DFT results

| Crystal | Case | Functional | Remark | Result |
|---|---|---|---|---|
| amorphous Si3N4 with 4.3×10¹⁴ cm⁻² NH2 and 4.3×10¹⁴ cm⁻² NH | reaction [C6H5S]* + HfCl4 → Cl* + [C6H5S]HfCl3 at a full inhibitor layer of benzenethiol (bound by PhSH + NH2* → C6H5S* + NH3; 3.4 per nm²), less one molecule per cell,, A = 1.16 nm², P = 10 Pa | transition-state theory on r2SCAN+rVV10 | not checked against measurements; an unconfirmed saddle; its edge-sharing tetrahedra may be unusually reactive; one patch of a glass that a learned potential made; the slab has a lower form; with estimated vibrations | log10 of the net rate per site in s⁻¹, ignoring competing reactions (150 °C) -9.8; log10 of the net rate per site in s⁻¹, ignoring competing reactions (250 °C) -7.0; log10 of the net rate per site in s⁻¹, ignoring competing reactions (350 °C) -6.2 |
| amorphous HfO2 with 6.7 OH per 100 Å² of surface | reaction [C2H5O]* + MoO2Cl2 → Cl* + [C2H5O]MoO2Cl at a full inhibitor layer of ethanol (bound by EtOH + OH* → C2H5O* + H2O; 5.9 per nm²), A = 1.19 nm², P = 10 Pa | transition-state theory on optB88-vdW//r2SCAN+rVV10 | not checked against measurements; from a constrained structure, not a true saddle; in the adsorbed product the ligand only bridges to the surface; one patch of a glass that a learned potential made; the constraint may raise the top; with estimated vibrations | log10 of the net rate per site in s⁻¹, ignoring competing reactions (250 °C) 0.3; log10 of the net rate per site in s⁻¹, ignoring competing reactions (400 °C) 0.0; log10 of the net rate per site in s⁻¹, ignoring competing reactions (550 °C) -0.1 |
| pristine Ru(0001) | reaction Ru(chd)(CO)3 → C9H7O3Ru* + H* (by C-H scission; Ru(chd)(CO)3 = tricarbonyl(1,3-cyclohexadiene)ruthenium) at a full inhibitor layer of pyridine (bound by pyridine → pyridine*; 2.5 per nm²), A = 1.57 nm², P = 10 Pa | transition-state theory on optB88-vdW//r2SCAN+rVV10 | not checked against measurements; no path to this product was searched; the inhibitors move aside, over an unknown barrier; with estimated vibrations | log10 of the net rate per site in s⁻¹, ignoring competing reactions (150 °C) -14.7; log10 of the net rate per site in s⁻¹, ignoring competing reactions (250 °C) -12.7; log10 of the net rate per site in s⁻¹, ignoring competing reactions (350 °C) -11.3 |
| amorphous SiO2 with 4.1 OH per nm², carrying the product of O-H* + Mo(C6H6)2 → O-Mo(C6H6)(C6H6·H)* | reaction Mo(C6H6)(C6H6·H)* + H2 → MoH(C6H6)(C6H6·H)* + H* (with that H on an atom that held the fragment, and then MoC12H14 leaves to the gas), A = 1.45 nm², P = 10 Pa | transition-state theory on optB88-vdW//r2SCAN+rVV10 | not checked against measurements; a lower path may exist; an upper limit; one patch of a glass that a learned potential made; the precursor's own reaction is doubtful; the slab has a lower form; with estimated vibrations | log10 of the net rate per site in s⁻¹, ignoring competing reactions (150 °C) -9.7; log10 of the net rate per site in s⁻¹, ignoring competing reactions (250 °C) -6.2; log10 of the net rate per site in s⁻¹, ignoring competing reactions (350 °C) -3.9; log10 of the net rate per site in s⁻¹, ignoring competing reactions (450 °C) -2.2 |
| amorphous Al2O3 with 7.2 OH per 100 Å² of surface | reaction Mo(C6H6)2 → Mo(C6H6)* + C6H6 at a full inhibitor layer of acetic acid (bound by AcOH + OH* → C2H3O2* + H2O; 5.4 per nm²), less one molecule per cell,, A = 1.11 nm², P = 10 Pa | transition-state theory on HSE06-D3(BJ)//r2SCAN+rVV10 | not checked against measurements; a lower path may exist; a structure isn't fully relaxed; an unconfirmed saddle; one patch of a glass that a learned potential made; the reference layer relaxed to a lower form; the separated products may be too high; the slab has a lower form; with estimated vibrations | log10 of the net rate per site in s⁻¹, ignoring competing reactions (150 °C) -24.1; log10 of the net rate per site in s⁻¹, ignoring competing reactions (250 °C) -18.8; log10 of the net rate per site in s⁻¹, ignoring competing reactions (350 °C) -15.3 |
| pristine W(110) | reaction Mo(CO)6 → Mo(CO)6* (between the inhibitors) at a full inhibitor layer of bis(dimethylamino)dimethylsilane (bound by SiMe2(NMe2)2 → SiC4H12N* + C2H6N*; 1.3 per nm²), A = 1.48 nm², P = 10 Pa | transition-state theory on optB88-vdW//r2SCAN+rVV10 | not checked against measurements; from a constrained structure, not a true saddle; the inhibitors move aside, over an unknown barrier; the top may be a constrained point on the way into the layer; with estimated vibrations | log10 of the net rate per site in s⁻¹, ignoring competing reactions (150 °C) -2.5; log10 of the net rate per site in s⁻¹, ignoring competing reactions (250 °C) -2.5; log10 of the net rate per site in s⁻¹, ignoring competing reactions (350 °C) -2.4 |
| pristine Cu(111) | reaction Ru(dmbd)(CO)3 → Ru(dmbd)(CO)2* + CO* (Ru(dmbd)(CO)3 = tricarbonyl(2,3-dimethylbutadiene)ruthenium) at a full inhibitor layer of pyridine (bound by pyridine → C5H4N* + ½ H2; 4.7 per nm²), less one molecule per cell,, A = 1.48 nm², P = 10 Pa | transition-state theory on r2SCAN+rVV10 | not checked against measurements; an unconfirmed saddle; the product can fall back, so it assumes a further step that takes 1 s; with estimated vibrations | log10 of the net rate per site in s⁻¹, ignoring competing reactions (150 °C) -18.0; log10 of the net rate per site in s⁻¹, ignoring competing reactions (250 °C) -15.3; log10 of the net rate per site in s⁻¹, ignoring competing reactions (350 °C) -14.3 |
| bare Mo(110) | reaction AlEt3 → AlEt2* + Et* (AlEt3 = triethylaluminium) at a full inhibitor layer of (dimethylamino)trimethylsilane (bound by SiMe3(NMe2) → SiC5H14N* + ½ H2; 2.0 per nm²), less one molecule per cell,, 1.54 nm² cell, gas at 10 Pa | transition-state theory on r2SCAN+rVV10 | not checked against measurements; the product can fall back, so it assumes a further step that takes 1 s; with estimated vibrations | log10 of the net rate per site in s⁻¹, ignoring competing reactions (150 °C) 4.3; log10 of the net rate per site in s⁻¹, ignoring competing reactions (250 °C) 3.9; log10 of the net rate per site in s⁻¹, ignoring competing reactions (350 °C) 3.4 |
| clean TiN (100) facet | reaction MoF6 → MoF5* + F* at a full inhibitor layer of acetylacetone (enol) (bound by Hacac → C5H7O2* + ½ H2; 3.4 per nm²), less one molecule per cell,, A = 1.78 nm², P = 10 Pa | transition-state theory on r2SCAN+rVV10 | not checked against measurements; its electronic state is in doubt; other bonds change too; the product can fall back, so it assumes a further step that takes 1 s; with estimated vibrations | log10 of the net rate per site in s⁻¹, ignoring competing reactions (250 °C) 0.6; log10 of the net rate per site in s⁻¹, ignoring competing reactions (400 °C) 0.7; log10 of the net rate per site in s⁻¹, ignoring competing reactions (550 °C) 0.8 |
| amorphous Ta2O5 with 4.7 OH per 100 Å² of surface | reaction [C4H9S]* + Hf(NMe2)4 → NMe2* + [C4H9S]Hf(NMe2)3 (Hf(NMe2)4 = tetrakis(dimethylamido)hafnium) at a full inhibitor layer of butanethiol (bound by BuSH + OH* → C4H9S* + H2O; 3.1 per nm²), A = 1.27 nm², P = 10 Pa | transition-state theory on HSE06-D3(BJ)//r2SCAN+rVV10 | not checked against measurements; no saddle was found; one patch of a glass that a learned potential made; the adsorbed product is only the whole precursor, with a bridging ligand; the products lie above the transition state; the slab has a lower form; with estimated vibrations | log10 of the net rate per site in s⁻¹, ignoring competing reactions (150 °C) 3.6; log10 of the net rate per site in s⁻¹, ignoring competing reactions (250 °C) 3.5; log10 of the net rate per site in s⁻¹, ignoring competing reactions (350 °C) 3.4 |